Computed values

At the HSE06 hybrid DFT level, defect complex of an oxygen vacancy and an added nitrogen atom near the a-SiO2/a-InGaZnO4 heterointerface (model 2) (6.6 Å into the amorphous InGaZnO4 from interface 1) (remark: one site in one model; this method missed its lab check) shows an isotropic hyperfine coupling constant A_iso of the 14N nucleus with the most spin density, charge state +3 of 16.7 MHz.

At the HSE06 hybrid DFT level, V_O with added N near the a-Al2O3/a-InGaZnO4 interface (1.6 Å into the amorphous InGaZnO4 from interface 2) (remark: one site in one model; this method missed its lab check) shows an isotropic hyperfine coupling constant A_iso of the 14N nucleus with the most spin density, charge state +2 of 40.8 MHz.